Computed values

When SrMnO3 (Pm-3m) (transition: Néel) is calculated with r²SCAN+U fit to orders, mean field, the Néel temperature in the mean-field approximation from a fit to the energies of magnetic configurations is 239 K.